First-principles data

With rev-vdW-DF2, we obtain for single H atom on RhAl(110) (Al/Rh termination) with 2.0 preadsorbed Al(CH$_3$) per nm² (1.01 nm² cell) (remark: this method missed its lab check on clean surfaces) a formation energy w.r.t. H$_2$ gas of -0.49 eV and a shift in adsorption energy vs. the clean surface (positive if weaker) of 0.01 eV.
Calculations on SiH3SiH2SiH2 adsorbed on Si-terminated IrSi(011) (axes b < a < c) precovered with 2.5 CH2CHCH2 per nm² (1.57 nm² cell) with rev-vdW-DF2 (remark: this method missed its lab check on clean surfaces; the layer rearranges into a higher form than its reference, and a lower one may exist; an adsorbate has partly split; an adsorbed state may be short-lived) yield a formation energy relative to SiH$_4$(g) and H$_2$(g) of -1.19 eV and a shift in adsorption energy vs. the clean surface (positive if weaker) of 1.00 eV.
With rev-vdW-DF2, we obtain for cyclo[C(CC)CHCHCHCH]* on Al/Ru-terminated RuAl(110) (remark: this method missed its lab check) a formation energy relative to CH$_4$(g) and H$_2$(g) of 7.31 eV.
With optB88-vdW//rev-vdW-DF2, we obtain for atomic H adsorbed on Si-terminated C54-TiSi2(111) precovered with 1.7 C6H6 per nm² (1.82 nm² cell) (remark: the same calculation in rev-vdW-DF2 missed its lab check on clean surfaces) a formation energy w.r.t. H$_2$ gas of -0.25 eV.
With HISS, we obtain for O interstitial near the amorphous SiO$_2$/amorphous InGaZnO$_4$ interface (5.1 Å into the amorphous InGaZnO4 from interface 1, bonded to 1 O at charge +2, bonded to 1 Ga + 1 In + 1 Zn at charge 0, Fermi level at the VBM of amorphous InGaZnO4, against O2 molecules) (remark: one site in one model; includes a wider rearrangement of the stack; not converged with the cell's size; its depth differs with its charge; not checked against measurements) a formation energy (q = +2) of -3.01 eV.
Calculations on H adsorbed on the Al/Ir-terminated IrAl(110) surface with 15.6 preadsorbed Ir atoms per nm² (1.02 nm² cell) with optB88-vdW//rev-vdW-DF2 (remark: the same calculation in rev-vdW-DF2 missed its lab check on clean surfaces) yield a formation energy w.r.t. H$_2$ gas of -0.62 eV and a shift in adsorption energy vs. the clean surface (positive if weaker) of -0.05 eV.
With HSE06, we obtain for near-interface O vacancy in Al$_2$SiO$_5$/GaN(0001) (2.5 Å into the amorphous Al2SiO5 from interface 2, the N face, (000-1), of GaN against Al2SiO5, at a site bonded to 1 Al + 1 Si, Fermi level at the VBM of GaN, against O2 molecules) (remark: one site in one model; a nearby site is lower; a lower state of another sort isn't counted; not converged with the cell's size; a lower structure may be missing; not checked against measurements) a formation energy (q = +2) of 0.54 eV.
Calculations on RhO(EtCp) adsorbed on Rh(100) with rev-vdW-DF2 (remark: this method missed its lab check; a bond is so stretched that an adsorbate may be little more than its pieces) yield a formation energy taking Rh(s), CH$_4$(g), H$_2$O(g) and H$_2$(g) as the reference states of 5.63 eV.
With optB88-vdW//rev-vdW-DF2, we obtain for SiH$_2$I on the Ni/Si-terminated (111) surface of NiSi at an initial Cl coverage of 6.9 atoms nm⁻² (1.16 nm² cell) (remark: the same calculation in rev-vdW-DF2 missed its lab check on clean surfaces) a formation energy referenced to gas-phase SiH$_4$, HI and H$_2$ of -1.08 eV and a shift in adsorption energy vs. the clean surface (positive if weaker) of 0.80 eV.
With HISS, we obtain for interstitial H near the interface of pseudomorphic Ge on Si(001) (7.3 Å into the Ge from interface 1, bonded to 2 Ge at charge +1, bonded to 1 Ge at charge -1, Fermi level at the VBM of Ge, against H2 molecules) (remark: one site in one model; not checked against measurements) a formation energy (q = +1) of 1.68 eV and a formation energy (q = -1) of 2.12 eV.
Calculations on OH adsorbed on the Mo(110) surface with 2.3 preadsorbed EtCp ligands per nm² (1.75 nm² cell) with RPBE//rev-vdW-DF2 (remark: the same calculation in rev-vdW-DF2 missed its lab check on clean surfaces) yield a formation energy relative to H$_2$O(g) and H$_2$(g) of -0.50 eV.
With rev-vdW-DF2, we obtain for adsorbed CH$_2$CCHC(CH$_2$)O on Al-terminated NiAl(100) (remark: this method missed its lab check) a formation energy referenced to gas-phase CH$_4$, H$_2$O and H$_2$ of 3.05 eV.
With HISS, we obtain for Ga on As's site near the interface of Al2O3 on In0.5Ga0.5As(110) (9.1 Å into the In0.5Ga0.5As from interface 2, the lower (110) face of In0.5Ga0.5As against Al2O3, at a site bonded to 2 Ga + 2 In, Fermi level at the VBM of In0.5Ga0.5As, against α-Ga and grey As) (remark: one site in one model; a hybrid's energy for a metal is a doubtful reference; not checked against measurements) a formation energy (q = +2) of 2.66 eV, a formation energy (q = +1) of 2.48 eV, a formation energy (q = 0) of 2.52 eV, a formation energy (q = -1) of 3.02 eV and a formation energy (q = -2) of 3.78 eV.
Calculations on substitutional In on an Al site near the amorphous Al$_2$O$_3$/amorphous InGaZnO$_4$ interface (1.4 Å into the amorphous Al2O3 from interface 2, at a site bonded to 4 O, Fermi level at the VBM of amorphous InGaZnO4, against tetragonal In and fcc Al) with r2SCAN (remark: one site in one model; not checked against measurements) yield a formation energy (q = 0) of 4.26 eV.
Calculations on H_i near the SiO$_2$/Si(001) interface, biaxially stretched by 1.5% (1.2 Å into the amorphous SiO2 from interface 1, bonded to 1 Si at charge +1, bonded to 1 H at charge -1, Fermi level at the VBM of Si, against H2 molecules) with HSE06 (remark: one site in one model; includes a wider rearrangement of the stack; not checked against measurements) yield a formation energy (q = +1) of -0.08 eV.
Calculations on a missing arsenic atom near the interface of Al$_{0.25}$Ga$_{0.75}$As coherently grown on GaAs(001) (2.1 Å into the Al0.25Ga0.75As from interface 1, at a site bonded to 1 Al + 3 Ga, Fermi level at the VBM of GaAs, against grey As) with r2SCAN (remark: one site in one model; not checked against measurements) yield a formation energy (q = +3) of 4.08 eV, a formation energy (q = +2) of 3.86 eV, a formation energy (q = +1) of 3.41 eV and a formation energy (q = 0) of 3.82 eV.